Calculated properties

Crystal & Method & Remark & Result \\
\hline
the reaction cyclo[CH2CH2CH2CHCH]* → cyclo[CH2CH2CHCHCH]* + H* on Mo(110) & harmonic transition-state theory on optB88-vdW//rev-vdW-DF2 & the same calculation in rev-vdW-DF2 missed its lab check on barriers & log10(k_f/s⁻¹) at 200 °C 9.6; log10(k_f/s⁻¹) at 300 °C 10.2; log10(k_f/s⁻¹) at 400 °C 10.6; 300 °C reverse rate constant per site at unit coverages, log10(k/s⁻¹) 6.7; log10 of the reactive sticking probability at 300 °C 0.0 \\
decomposition of surface-bound Ru(OH) to surface-bound RuO and hydrogen adatom on Ru(0001) & harmonic transition-state theory on r2SCAN+rVV10//rev-vdW-DF2 & the same calculation in rev-vdW-DF2 missed its lab check on barriers & log10(k_f/s⁻¹) at 200 °C -0.3; log10(k_f/s⁻¹) at 300 °C 1.8; log10(k_f/s⁻¹) at 400 °C 3.3; 300 °C reverse rate constant per site at unit coverages, log10(k/s⁻¹) 2.9 \\